Relaxed structures from a DFT study of interstitial H in amorphous In-Ga-Sn oxide (In:Ga:Sn = 4:1:1)

They can include metastable forms and reference structures, such as a clean host or a free molecule. Learned potentials proposed many of the starting structures, and made any amorphous part.

A periodic cell (Ga10HIn40O95Sn10, charge +1), relaxed in r2SCAN:
156
Lattice="12.5766 0 0 0 12.5766 0 0 0 12.5766" pbc="T T T"
O 0.816 5.54 0.027
O 3.437 4.075 0.1
O 0.956 2.693 0.606
In 10.18 5.494 0.805
O 10.829 10.042 0.814
O 8.741 7.294 0.858
Sn 1.086 0.659 1.137
O 3.061 0.709 1.148
O 10.405 3.406 1.092
O 11.489 7.075 1.143
Ga 4.539 7.567 1.052
Ga 0.799 7.152 1.178
O 6.268 8.324 1.185
In 2.138 9.888 1.223
O 8.372 1.577 1.291
O 5.446 1.917 1.339
O 7.332 4.654 1.264
O 11.6 0.785 1.361
O 5.412 11.366 1.436
In 5.292 4.042 1.461
Sn 1.855 4.351 1.451
Sn 7.689 12.268 1.942
O 2.268 6.246 2.021
In 10.133 8.456 1.969
O 5.096 6.123 2.112
O 1.039 11.419 2.137
O 3.791 8.922 2.163
In 7.342 6.591 2.289
Ga 5.968 9.812 2.318
In 11.328 11.367 2.281
O 0.866 8.581 2.396
O 7.816 10.286 2.359
In 11.752 2.63 2.517
In 8.565 3.293 2.557
O 3.372 3.681 2.635
In 4.554 0.467 2.687
O 9.376 5.256 2.814
O 0.302 4.383 2.944
O 9.416 12.125 3.043
O 0.92 1.511 3.286
O 8.744 7.965 3.449
O 6.551 0.26 3.507
O 10.904 9.572 3.629
In 3.603 6.356 3.675
O 10.129 2.31 3.912
O 6.912 3.183 3.862
O 5.723 9.577 4.103
O 3.442 11.803 4.074
In 1.294 11.946 4.206
O 11.813 12.086 4.179
In 0.095 8.528 4.326
In 8.791 9.977 4.3
Ga 3.496 3.334 4.443
O 6.989 6.361 4.381
In 3.707 9.691 4.511
In 9.435 6.324 4.588
O 4.282 1.695 4.673
O 11.567 6.673 4.689
Sn 10.11 0.362 4.772
O 4.571 4.801 4.752
O 1.828 6.5 4.846
Sn 0.338 5.175 4.909
O 1.623 9.922 4.933
Sn 6.55 4.611 5.239
O 4.151 7.69 5.193
In 6.531 1.467 5.276
In 0.484 2.173 5.332
O 1.875 3.687 5.294
O 11.582 3.825 5.704
O 8.72 4.498 5.74
In 6.172 7.962 5.662
O 9.349 11.412 5.825
O 8.65 1.42 5.922
O 7.728 9.274 5.88
Ga 9.832 2.973 6
O 1.453 0.429 6.061
In 3.702 0.156 6.175
O 11.335 1.262 6.186
O 9.349 7.15 6.465
O 0.242 8.398 6.463
O 6.171 3.171 6.588
O 3.428 10.651 6.716
O 5.758 0.172 6.778
In 2.518 6.365 6.893
O 6.446 5.806 6.98
O 0.452 5.62 7.058
In 11.347 7.223 7.168
Sn 1.628 9.665 7.155
O 0.118 10.944 7.404
O 3.595 4.685 7.451
O 2.899 8.202 7.628
In 8.695 12.423 7.605
Sn 12.565 0.428 7.667
In 8.543 5.559 7.67
O 0.6 2.469 7.786
O 6.071 8.617 7.8
In 8.38 8.992 7.779
O 9.886 3.089 7.968
O 3.268 0.954 8.068
In 2.714 2.948 8.193
In 11.829 4.117 8.156
Sn 5.55 4.333 8.19
O 10.48 8.883 8.268
In 4.452 9.809 8.358
O 10.718 12.307 8.377
O 10.516 5.801 8.485
Ga 11.244 10.496 8.552
O 7.598 1.129 8.844
In 5.384 0.776 8.864
O 8.367 10.788 8.887
O 8.126 7.253 9.004
O 4.818 2.778 9.142
O 7.526 4.276 9.121
Ga 8.531 2.669 9.226
O 2.015 9.87 9.405
O 0.682 0.152 9.489
In 6.092 7.452 9.637
O 4.517 11.488 9.643
O 5.088 5.634 9.654
H 2.983 1.49 10.061
O 2.34 3.768 10.084
O 2.008 6.681 10.119
O 4.493 8.661 10.081
O 12.28 4.446 10.17
In 9.83 7.008 10.202
O 11.769 10.546 10.307
In 2.304 11.706 10.433
O 11.813 7.369 10.641
Ga 0.421 5.99 10.807
Sn 2.675 8.489 10.842
Ga 11.888 12.386 10.846
O 2.599 1.252 10.92
In 3.504 5.301 10.928
O 11.674 1.7 11.007
In 0.762 2.82 11
In 8.678 10.899 11
O 8.594 2.598 11.11
O 5.363 0.706 11.223
O 9.379 8.835 11.318
O 9.455 5.377 11.446
O 6.874 9.745 11.353
In 7.458 4.779 11.455
O 6.822 6.797 11.486
O 10.105 12.304 11.52
In 11.638 9.108 11.752
In 5.357 11.164 11.785
O 5.884 3.507 11.876
O 3.242 10.332 11.977
O 3.655 7.144 12.134
O 0.793 12.075 12.059
In 6.977 1.659 12.163
Ga 7.651 8.273 12.241
In 4.026 2.007 12.27
O 1.155 8.568 12.334
In 10.115 1.674 12.395
O 7.505 12.127 12.473

A periodic cell (Ga10HIn40O95Sn10, charge +1), relaxed in HSE06:
156
Lattice="12.5766 0 0 0 12.5766 0 0 0 12.5766" pbc="T T T"
O 0.814 5.542 0.041
O 3.442 4.077 0.11
O 0.991 2.696 0.603
In 10.149 5.494 0.821
O 10.85 10.034 0.812
O 8.699 7.311 0.86
Sn 1.086 0.667 1.141
O 10.414 3.415 1.088
Ga 4.506 7.601 1.1
O 3.053 0.722 1.178
Ga 0.77 7.146 1.19
O 11.456 7.063 1.151
O 6.245 8.341 1.202
In 2.089 9.892 1.203
O 11.611 0.796 1.349
O 8.37 1.629 1.293
O 7.298 4.683 1.3
O 5.425 1.948 1.351
In 5.275 4.067 1.45
O 5.427 11.373 1.436
Sn 1.854 4.357 1.461
In 10.104 8.464 1.943
Sn 7.728 12.315 1.953
O 5.07 6.144 2.13
O 2.23 6.244 2.056
O 1.027 11.427 2.127
O 3.717 8.95 2.172
In 7.321 6.604 2.311
Ga 6.047 9.852 2.311
In 11.319 11.381 2.265
O 0.823 8.586 2.385
O 7.87 10.332 2.382
In 11.737 2.627 2.516
In 8.55 3.308 2.569
In 4.568 0.466 2.689
O 3.371 3.726 2.651
O 9.361 5.25 2.817
O 0.309 4.352 2.945
O 9.452 12.2 3.014
O 0.889 1.496 3.289
O 8.743 7.953 3.441
O 6.566 0.288 3.491
O 10.863 9.578 3.602
In 3.592 6.31 3.702
O 10.14 2.317 3.92
O 6.941 3.187 3.904
O 5.742 9.614 4.079
O 3.432 11.797 4.061
In 1.289 11.95 4.19
O 11.81 12.049 4.175
In 0.035 8.539 4.291
In 8.802 9.957 4.317
Ga 3.501 3.321 4.449
O 6.976 6.371 4.404
In 3.7 9.676 4.378
In 9.453 6.323 4.577
O 11.588 6.646 4.602
O 4.28 1.68 4.659
Sn 10.13 0.367 4.768
O 4.58 4.78 4.775
Sn 0.334 5.161 4.894
O 1.857 6.429 4.904
O 1.622 9.906 4.886
O 4.161 7.731 5.112
In 6.542 1.473 5.281
In 0.49 2.165 5.334
O 1.869 3.667 5.285
Sn 6.555 4.62 5.258
In 6.147 8.011 5.64
O 11.595 3.812 5.699
O 8.723 4.507 5.748
O 9.326 11.428 5.793
O 8.674 1.419 5.918
O 7.763 9.225 5.891
O 1.456 0.417 6.048
Ga 9.832 2.981 5.992
In 3.706 0.127 6.159
O 11.365 1.237 6.181
O 0.171 8.421 6.402
O 9.402 7.118 6.45
O 6.176 3.171 6.588
O 3.415 10.634 6.718
O 5.748 0.179 6.751
In 2.466 6.3 6.949
O 6.444 5.782 7.012
Sn 1.631 9.637 7.03
O 0.403 5.626 7.071
In 11.347 7.224 7.205
O 0.181 10.926 7.431
O 3.58 4.653 7.484
O 2.828 8.166 7.59
In 8.741 12.425 7.605
Sn 0.021 0.414 7.66
In 8.545 5.571 7.661
O 0.606 2.46 7.798
O 6.028 8.632 7.778
In 8.374 9.022 7.802
O 3.285 0.945 8.041
O 9.897 3.082 7.964
In 2.722 2.913 8.227
In 11.818 4.107 8.166
Sn 5.553 4.303 8.195
O 10.48 8.901 8.257
O 10.755 12.279 8.342
In 4.388 9.799 8.385
O 10.5 5.799 8.513
Ga 11.296 10.484 8.555
In 5.394 0.751 8.835
O 7.611 1.128 8.803
O 8.372 10.808 8.895
O 8.125 7.274 8.977
O 4.844 2.742 9.134
O 7.535 4.277 9.118
Ga 8.527 2.667 9.217
O 2.083 9.852 9.436
O 0.688 0.142 9.486
In 6.072 7.412 9.564
O 5.083 5.597 9.663
O 4.545 11.488 9.651
H 3.025 1.45 10.077
O 2.37 3.737 10.114
O 4.497 8.613 10.069
O 12.318 4.45 10.158
O 2.01 6.68 10.157
In 9.799 7.001 10.217
O 11.793 10.546 10.314
In 2.298 11.686 10.439
O 11.78 7.355 10.663
Ga 0.412 6 10.827
O 2.626 1.218 10.925
In 3.498 5.306 10.945
Sn 2.693 8.488 10.869
Ga 11.906 12.393 10.854
O 11.701 1.706 11.03
In 0.774 2.832 11.014
In 8.68 10.917 11.011
O 8.594 2.575 11.097
O 5.372 0.707 11.261
O 9.367 8.841 11.31
In 7.436 4.801 11.442
O 6.833 6.822 11.422
O 6.887 9.805 11.412
O 9.423 5.386 11.47
O 10.117 12.317 11.499
In 11.628 9.107 11.739
In 5.349 11.186 11.802
O 5.905 3.522 11.889
O 3.248 10.325 11.993
O 0.807 12.087 12.066
In 6.975 1.679 12.177
O 3.658 7.154 12.165
Ga 7.623 8.281 12.226
In 4.016 1.993 12.295
O 1.142 8.562 12.331
In 10.115 1.69 12.381
O 7.551 12.171 12.511

A periodic cell (Ga10HIn40O95Sn10, charge -1), relaxed in r2SCAN:
156
Lattice="12.5766 0 0 0 12.5766 0 0 0 12.5766" pbc="T T T"
O 3.345 3.946 0.139
O 0.68 5.419 0.075
O 3.793 9.357 0.077
O 11.069 9.941 0.627
Sn 1.136 0.496 0.705
O 0.818 2.69 0.749
In 10.147 5.444 0.776
O 8.695 7.248 0.77
Ga 4.56 7.7 0.987
O 10.403 3.368 1.101
O 8.292 1.65 1.189
O 5.4 1.927 1.199
O 7.313 4.604 1.169
O 6.306 8.387 1.223
O 11.725 0.715 1.255
O 2.987 0.8 1.346
Ga 0.682 7.002 1.261
In 5.222 4.083 1.352
Sn 1.836 4.283 1.52
O 11.422 6.88 1.459
In 2.216 9.645 1.486
O 5.364 11.335 1.568
In 10.102 8.479 1.722
Sn 7.707 12.355 1.887
O 1.139 11.375 1.997
O 2.192 6.168 2.065
O 5.118 6.154 2.07
In 11.364 11.338 2.114
In 7.326 6.549 2.226
O 7.914 10.372 2.339
In 11.854 2.541 2.448
O 0.768 8.485 2.431
Ga 6.12 9.85 2.376
In 8.564 3.271 2.532
O 3.697 8.546 2.599
In 4.566 0.534 2.694
O 3.407 3.662 2.659
O 9.265 5.236 2.779
O 9.508 12.308 2.829
O 0.288 4.356 3.019
O 8.767 7.955 3.332
O 10.799 9.609 3.438
O 6.581 0.331 3.467
O 0.882 1.583 3.489
In 3.611 6.534 3.637
O 6.899 3.195 3.822
O 10.171 2.345 3.882
In 1.32 12.108 4.021
O 5.808 9.545 4.132
O 3.477 11.834 4.081
O 11.825 11.976 4.082
In 12.466 8.557 4.213
O 7.013 6.395 4.342
In 8.811 9.898 4.264
Ga 3.528 3.429 4.47
In 9.42 6.325 4.524
In 3.783 9.718 4.51
Sn 10.164 0.371 4.647
O 4.286 1.754 4.69
O 4.58 4.921 4.749
O 11.535 6.641 4.698
O 1.602 9.957 4.714
Sn 0.38 5.215 4.909
O 1.847 6.579 4.872
Sn 6.572 4.645 5.179
In 6.534 1.501 5.257
O 1.918 3.779 5.341
In 0.529 2.255 5.425
O 4.138 7.731 5.411
O 8.727 4.489 5.713
In 6.204 7.914 5.699
O 9.322 11.434 5.665
O 11.597 3.889 5.804
O 8.661 1.422 5.859
O 7.769 9.235 5.88
O 1.424 0.366 6.043
Ga 9.862 2.969 5.967
In 3.681 0.169 6.133
O 11.339 1.268 6.114
O 12.515 8.618 6.266
O 9.341 7.111 6.429
O 6.174 3.21 6.521
O 3.4 10.62 6.606
O 5.752 0.173 6.733
Sn 1.522 9.707 6.736
O 6.475 5.843 6.923
In 2.604 6.434 6.883
O 0.477 5.735 7.059
In 11.349 7.189 7.104
O 3.552 4.689 7.484
In 8.643 12.425 7.479
Sn 12.563 0.421 7.614
O 0.212 10.921 7.55
In 8.59 5.549 7.678
O 2.547 8.341 7.734
O 0.614 2.468 7.758
O 6.046 8.631 7.797
In 8.368 8.953 7.789
O 3.228 0.885 8.04
O 9.881 3.108 7.953
In 11.849 4.158 8.135
Sn 5.55 4.361 8.109
O 10.473 8.822 8.239
O 10.688 12.298 8.192
In 2.747 2.875 8.294
In 4.333 9.723 8.28
Ga 11.158 10.484 8.432
O 10.552 5.847 8.524
In 5.323 0.73 8.833
O 7.582 1.116 8.778
O 8.378 10.797 8.792
O 4.852 2.767 9.009
O 7.512 4.279 9.05
O 8.142 7.238 9.017
Ga 8.489 2.666 9.168
O 0.587 0.137 9.47
O 5.095 5.658 9.547
O 4.349 11.422 9.493
In 6.092 7.469 9.629
O 4.393 8.573 9.974
O 12.374 4.475 10.126
O 2.457 3.538 10.214
O 2.076 6.532 10.216
In 9.911 7.171 10.247
O 11.278 10.609 10.228
O 1.698 9.757 10.306
In 2.297 11.813 10.334
O 11.879 7.488 10.806
Ga 11.698 12.403 10.751
In 3.656 5.093 10.924
Ga 0.428 6.029 10.873
In 8.634 10.883 10.934
O 11.613 1.717 10.996
O 5.243 0.752 11.086
O 8.496 2.649 11.062
In 0.713 2.878 11.121
Sn 2.807 8.247 11.089
O 9.149 8.86 11.301
O 6.736 9.803 11.308
In 7.468 4.821 11.424
O 9.482 5.419 11.383
O 2.034 1.15 11.469
O 6.745 6.811 11.485
O 9.92 12.408 11.489
In 12.368 9.483 11.552
O 5.767 3.659 11.742
In 5.231 11.13 11.918
H 3.414 11.637 11.918
O 0.469 11.67 11.946
In 6.833 1.724 12.076
In 3.833 1.9 12.217
O 3.842 6.798 12.154
Ga 7.564 8.305 12.195
In 10.029 1.738 12.354
O 7.334 12.168 12.461
O 1.29 8.317 12.554

A periodic cell (Ga10HIn40O95Sn10, charge -1), relaxed in HSE06:
156
Lattice="12.5766 0 0 0 12.5766 0 0 0 12.5766" pbc="T T T"
O 3.358 3.934 0.113
O 0.702 5.411 0.067
O 3.768 9.34 0.109
O 11.078 9.926 0.641
Sn 1.144 0.487 0.704
O 0.84 2.685 0.741
In 10.121 5.434 0.786
O 8.682 7.279 0.782
Ga 4.552 7.708 1.004
O 10.418 3.366 1.092
O 8.306 1.679 1.199
O 5.387 1.936 1.203
O 7.305 4.634 1.196
O 6.298 8.402 1.244
O 11.754 0.705 1.259
O 2.985 0.786 1.347
In 5.221 4.095 1.334
Ga 0.68 6.982 1.259
O 11.415 6.86 1.419
Sn 1.846 4.277 1.505
In 2.194 9.618 1.508
O 5.309 11.312 1.617
In 10.124 8.458 1.735
Sn 7.737 12.392 1.928
O 1.144 11.362 1.996
O 2.192 6.152 2.062
O 5.113 6.161 2.07
In 11.37 11.336 2.111
In 7.32 6.566 2.236
In 11.862 2.536 2.439
O 0.749 8.454 2.44
Ga 6.125 9.861 2.409
O 7.9 10.415 2.404
In 8.571 3.279 2.546
O 3.409 3.666 2.636
O 3.673 8.535 2.621
In 4.561 0.533 2.701
O 9.274 5.231 2.781
O 9.538 12.334 2.816
O 0.306 4.336 3.014
O 8.783 7.944 3.337
O 10.797 9.6 3.44
O 6.58 0.361 3.462
O 0.86 1.568 3.502
In 3.608 6.524 3.635
O 10.186 2.336 3.875
O 6.934 3.199 3.851
In 1.308 12.102 4.018
O 3.458 11.832 4.084
O 11.819 11.957 4.077
In 12.453 8.547 4.216
O 5.791 9.539 4.154
O 7.011 6.395 4.347
In 8.822 9.878 4.281
Ga 3.526 3.42 4.445
In 9.433 6.314 4.521
In 3.773 9.711 4.511
Sn 10.178 0.373 4.644
O 4.29 1.75 4.654
O 4.586 4.906 4.724
O 11.551 6.62 4.667
O 1.594 9.945 4.707
Sn 0.38 5.194 4.9
O 1.857 6.534 4.872
Sn 6.568 4.651 5.181
In 6.539 1.513 5.264
O 1.918 3.755 5.331
In 0.526 2.243 5.431
O 4.135 7.72 5.402
O 9.3 11.449 5.642
O 8.725 4.489 5.721
In 6.19 7.917 5.701
O 11.605 3.874 5.794
O 8.674 1.424 5.852
O 7.792 9.186 5.886
O 1.405 0.349 6.039
Ga 9.861 2.97 5.97
In 3.684 0.163 6.102
O 11.344 1.251 6.115
O 12.528 8.595 6.261
O 9.379 7.083 6.416
O 6.154 3.225 6.515
O 3.394 10.607 6.587
O 5.739 0.193 6.713
Sn 1.523 9.702 6.716
O 6.471 5.841 6.925
In 2.589 6.439 6.868
O 0.461 5.726 7.051
In 11.354 7.185 7.114
O 3.555 4.725 7.492
In 8.674 12.435 7.478
Sn 0 0.413 7.61
O 0.241 10.906 7.562
In 8.589 5.561 7.667
O 2.538 8.34 7.713
O 0.601 2.464 7.759
O 6.024 8.645 7.795
In 8.365 8.974 7.802
O 3.246 0.978 7.941
O 9.889 3.105 7.952
In 11.841 4.155 8.139
Sn 5.552 4.365 8.11
O 10.471 8.84 8.206
O 10.709 12.275 8.173
In 2.74 2.919 8.272
In 4.311 9.731 8.282
Ga 11.192 10.475 8.437
O 10.545 5.85 8.531
O 7.582 1.127 8.735
In 5.293 0.756 8.803
O 8.371 10.812 8.789
O 4.852 2.788 9.018
O 7.518 4.288 9.033
O 8.135 7.252 8.996
Ga 8.48 2.67 9.158
O 4.253 11.476 9.401
O 0.591 0.124 9.464
O 5.099 5.64 9.568
In 6.071 7.456 9.599
O 4.391 8.585 9.975
O 12.374 4.467 10.127
O 2.429 3.56 10.188
O 2.067 6.553 10.242
O 11.297 10.603 10.233
In 9.891 7.158 10.251
O 1.701 9.747 10.345
In 2.289 11.793 10.347
O 11.858 7.479 10.804
Ga 11.71 12.395 10.764
In 3.616 5.111 10.913
Ga 0.417 6.027 10.875
In 8.647 10.879 10.92
O 11.63 1.7 11.025
O 8.497 2.627 11.049
O 5.26 0.755 11.083
In 0.72 2.869 11.119
Sn 2.82 8.254 11.116
O 9.13 8.857 11.269
In 7.453 4.848 11.43
O 9.452 5.43 11.404
O 6.756 9.868 11.37
O 2.05 1.139 11.471
O 6.759 6.845 11.45
O 9.912 12.405 11.483
In 12.368 9.464 11.558
O 5.815 3.655 11.766
H 3.468 11.617 11.909
O 0.481 11.669 11.949
In 5.269 11.173 12.016
In 6.835 1.736 12.094
In 3.839 1.876 12.234
O 3.862 6.801 12.151
Ga 7.558 8.324 12.198
In 10.021 1.747 12.34
O 7.313 12.204 12.541
O 1.279 8.305 12.564

A periodic cell (Ga10HIn40O95Sn10, charge -1), relaxed in r2SCAN:
156
Lattice="12.5766 0 0 0 12.5766 0 0 0 12.5766" pbc="T T T"
O 0.802 5.52 0.143
O 3.477 4.085 0.181
Sn 1.172 0.519 0.659
O 0.942 2.715 0.703
O 11.085 9.953 0.675
In 10.243 5.503 0.779
O 8.766 7.266 0.817
O 10.502 3.42 1.138
O 7.361 4.611 1.15
Ga 4.611 7.506 1.122
O 3.058 0.799 1.182
O 8.341 1.637 1.223
O 5.433 1.895 1.178
O 6.313 8.34 1.2
O 11.78 0.78 1.27
Ga 0.81 7.128 1.334
In 5.33 3.991 1.426
In 2.247 9.866 1.358
Sn 1.9 4.34 1.524
O 11.541 6.922 1.519
O 5.374 11.325 1.5
In 10.179 8.479 1.807
Sn 7.739 12.318 1.892
O 2.365 6.243 2.05
O 1.127 11.493 2.031
In 11.42 11.371 2.137
O 5.187 6.072 2.164
O 3.856 8.839 2.244
In 7.425 6.534 2.269
Ga 6.022 9.808 2.357
O 7.849 10.34 2.357
In 11.959 2.553 2.51
In 8.657 3.302 2.514
O 0.965 8.58 2.528
In 4.574 0.505 2.586
O 3.431 3.69 2.711
O 9.309 5.285 2.792
O 9.519 12.239 2.837
O 0.385 4.386 3.029
O 6.593 0.313 3.445
O 8.823 7.969 3.389
O 10.888 9.627 3.505
O 0.977 1.622 3.622
In 3.653 6.3 3.731
O 10.206 2.35 3.833
O 6.938 3.303 3.763
O 3.465 11.817 3.949
O 5.721 9.549 4.114
In 1.321 12.119 4.143
O 11.822 12.091 4.076
In 0.013 8.606 4.323
In 8.843 9.94 4.257
O 7.02 6.422 4.379
Ga 3.531 3.311 4.513
In 3.654 9.626 4.487
Sn 10.137 0.409 4.633
O 4.441 1.694 4.591
In 9.475 6.34 4.577
O 4.614 4.782 4.838
O 11.579 6.662 4.752
O 1.874 6.507 4.879
O 1.577 10.069 4.912
Sn 0.394 5.192 4.966
In 6.65 1.613 5.129
Sn 6.616 4.672 5.238
O 4.149 7.65 5.284
O 1.973 3.71 5.45
In 0.547 2.214 5.583
In 6.178 8.015 5.635
O 8.768 4.497 5.719
O 9.263 11.504 5.659
O 8.656 1.493 5.828
O 11.626 3.879 5.817
O 7.783 9.271 5.872
In 4.218 12.532 5.874
Ga 9.895 2.974 6.016
O 11.22 1.351 6.142
O 1.189 0.266 6.249
O 0.15 8.476 6.392
O 3.937 10.583 6.38
O 6.222 3.185 6.539
O 9.34 7.086 6.499
O 6.129 0.195 6.78
In 2.561 6.524 6.931
O 6.506 5.791 6.997
O 0.505 5.692 7.108
Sn 1.328 9.952 7.083
H 2.359 0.673 7.157
In 11.373 7.21 7.173
O 11.989 10.911 7.272
O 3.242 1.088 7.412
In 8.406 12.444 7.415
O 3.574 4.785 7.572
Sn 12.209 0.331 7.651
In 8.616 5.455 7.742
O 2.671 8.425 7.678
O 6.077 8.578 7.811
In 8.346 8.76 7.754
O 0.594 2.478 7.883
O 9.849 3.172 7.99
In 2.699 3 8.24
In 11.87 4.169 8.2
Sn 5.558 4.326 8.155
In 4.332 9.729 8.201
O 10.418 8.673 8.433
O 10.381 0.024 8.47
Ga 10.623 10.548 8.502
O 10.582 5.819 8.561
O 8.614 10.684 8.706
In 5.386 0.7 8.87
O 4.762 2.662 8.916
O 7.557 1.053 8.959
O 7.49 4.184 9.109
O 8.097 7.12 9.081
Ga 8.537 2.597 9.235
O 4.142 11.557 9.331
O 0.509 12.559 9.385
O 5.134 5.598 9.661
In 6.06 7.466 9.678
O 4.414 8.701 9.997
O 1.422 9.667 10.091
O 12.479 4.487 10.182
O 2.077 6.604 10.249
In 9.919 7.184 10.228
O 2.601 3.485 10.298
O 11.105 10.629 10.264
In 2.184 11.653 10.366
Ga 11.643 12.408 10.721
Ga 0.445 6.052 10.95
O 11.857 7.457 10.935
O 11.662 1.712 11.001
In 3.594 5.248 10.977
Sn 2.736 8.428 10.992
In 8.734 10.866 10.998
O 5.247 0.643 11.121
O 8.585 2.637 11.114
In 0.782 2.818 11.063
O 9.173 8.839 11.349
O 6.785 9.794 11.275
O 2.12 1.041 11.366
In 7.496 4.793 11.423
O 9.51 5.435 11.41
O 6.74 6.783 11.536
In 12.262 9.474 11.537
O 9.951 12.423 11.635
O 5.842 3.511 11.728
In 5.337 11.164 11.918
O 0.464 11.657 11.921
In 6.91 1.668 12.083
In 3.879 2.025 12.07
O 3.844 7.109 12.141
O 3.307 10.374 12.06
Ga 7.594 8.272 12.223
In 10.116 1.771 12.424
O 7.385 12.144 12.462
O 1.345 8.448 12.568

A periodic cell (Ga10HIn40O95Sn10, charge -1), relaxed in HSE06:
156
Lattice="12.5766 0 0 0 12.5766 0 0 0 12.5766" pbc="T T T"
O 1.347 8.441 0.001
O 0.828 5.516 0.143
O 3.48 4.072 0.166
Sn 1.171 0.501 0.639
O 0.969 2.709 0.697
O 11.098 9.944 0.684
In 10.211 5.496 0.786
O 8.748 7.292 0.828
O 10.511 3.421 1.136
Ga 4.609 7.531 1.14
O 3.047 0.78 1.187
O 8.347 1.676 1.234
O 5.407 1.912 1.183
O 7.351 4.636 1.169
O 6.308 8.363 1.204
O 11.807 0.774 1.27
Ga 0.806 7.111 1.337
In 5.326 4.011 1.403
In 2.227 9.845 1.37
Sn 1.907 4.333 1.524
O 11.53 6.903 1.477
O 5.338 11.323 1.528
In 10.201 8.463 1.812
Sn 7.768 12.362 1.921
O 1.128 11.483 2.019
O 2.353 6.223 2.069
In 11.426 11.369 2.136
O 5.185 6.085 2.159
In 7.426 6.544 2.284
O 3.812 8.825 2.258
Ga 6.063 9.836 2.354
O 7.866 10.388 2.389
In 11.968 2.542 2.51
In 8.667 3.313 2.534
O 0.927 8.56 2.528
In 4.567 0.511 2.599
O 3.435 3.684 2.696
O 9.308 5.291 2.796
O 9.552 12.284 2.81
O 0.393 4.368 3.021
O 6.597 0.35 3.433
O 8.841 7.964 3.39
O 10.887 9.62 3.503
O 0.94 1.606 3.654
In 3.656 6.296 3.729
O 10.219 2.343 3.818
O 6.978 3.314 3.797
O 3.452 11.847 3.974
O 5.729 9.551 4.088
O 11.812 12.068 4.077
In 1.308 12.112 4.151
In 0.02 8.624 4.338
In 8.861 9.93 4.264
O 7.025 6.428 4.392
Ga 3.538 3.308 4.5
In 3.666 9.637 4.486
Sn 10.146 0.423 4.621
O 4.454 1.696 4.587
In 9.491 6.341 4.58
O 11.598 6.653 4.727
O 4.627 4.776 4.813
O 1.896 6.459 4.898
O 1.599 10.064 4.89
Sn 0.395 5.18 4.952
In 6.655 1.628 5.137
Sn 6.618 4.685 5.249
O 4.17 7.66 5.225
O 1.968 3.699 5.415
In 0.542 2.218 5.613
In 6.169 8.055 5.609
O 9.216 11.54 5.612
O 8.776 4.505 5.734
O 8.663 1.507 5.826
O 11.631 3.87 5.802
O 7.811 9.242 5.867
In 4.234 12.525 5.884
Ga 9.896 2.978 6.043
O 11.207 1.347 6.149
O 1.139 0.267 6.252
O 4.128 10.555 6.333
O 0.143 8.485 6.394
O 6.217 3.194 6.531
O 9.367 7.073 6.497
O 6.133 0.229 6.783
In 2.549 6.478 6.935
O 6.506 5.764 7.018
H 2.326 0.685 7.114
O 0.488 5.691 7.1
Sn 1.331 9.956 7.121
In 11.378 7.214 7.179
O 11.872 10.881 7.235
O 3.209 1.097 7.352
In 8.426 12.456 7.41
Sn 12.164 0.256 7.616
O 3.577 4.753 7.564
O 2.702 8.357 7.645
In 8.619 5.454 7.742
O 6.073 8.564 7.798
In 8.334 8.744 7.755
O 0.616 2.529 7.879
O 9.853 3.178 8.005
In 2.699 2.984 8.245
In 11.883 4.18 8.212
Sn 5.557 4.3 8.153
In 4.294 9.705 8.178
O 10.363 0.048 8.495
O 10.396 8.646 8.45
Ga 10.595 10.52 8.519
O 10.585 5.816 8.559
O 8.615 10.678 8.69
In 5.398 0.687 8.878
O 7.556 1.051 8.945
O 4.758 2.634 8.897
O 7.488 4.177 9.107
O 8.092 7.109 9.069
Ga 8.533 2.595 9.241
O 4.109 11.574 9.283
O 0.479 12.565 9.354
In 6.035 7.422 9.624
O 5.115 5.562 9.662
O 4.424 8.694 9.982
O 1.445 9.664 10.14
O 12.485 4.498 10.196
In 9.915 7.187 10.223
O 2.587 3.491 10.288
O 2.082 6.625 10.285
O 11.107 10.625 10.27
In 2.163 11.659 10.311
Ga 11.631 12.416 10.702
O 11.85 7.464 10.935
O 11.682 1.707 11.041
In 3.569 5.251 10.979
Ga 0.446 6.067 10.962
Sn 2.769 8.444 11.024
In 8.738 10.864 11.01
O 5.248 0.636 11.138
O 8.585 2.62 11.114
In 0.786 2.829 11.073
O 9.15 8.837 11.326
O 6.806 9.863 11.336
O 2.127 1.029 11.359
In 7.486 4.816 11.427
O 9.484 5.455 11.425
O 6.738 6.807 11.493
In 12.275 9.475 11.538
O 9.935 12.431 11.617
O 5.877 3.52 11.747
O 0.463 11.666 11.897
In 5.335 11.184 11.978
In 6.907 1.684 12.108
In 3.867 1.994 12.107
O 3.332 10.344 12.081
O 3.858 7.115 12.154
Ga 7.58 8.281 12.212
In 10.112 1.776 12.423
O 7.375 12.19 12.527
